DFT results

Cu2GeS2Te in Imm2, +2% [010] uniaxial strain | r2SCAN meta-GGA (remark: without LO-TO splitting) | highest optical phonon frequency at Γ: 355 cm^-1
WRh2Al in P4/mmm | HSE06 hybrid DFT | E_f: -0.77 eV/atom
Ta2V2CN in Pm | DFT (PBEsol) | calculated band gap: 0.00 eV
KAuS2 in P4/mbm | DFT-LDA | conduction-band effective mass: 0.66 m₀